First-principles data

DFT-HSE06 run on ordered Ti0.5Hf0.5B (Amm2) finished: volume = 11.7 Å³ per atom
r2SCAN+D3(BJ) run on Sc2Ba3S6 (I4/mmm) finished: lowest optical phonon at the zone centre (negative if imaginary) = 45.34 cm⁻¹, mean electronic relative permittivity = 5.282, long-wavelength refractive index (mean over directions) = 2.298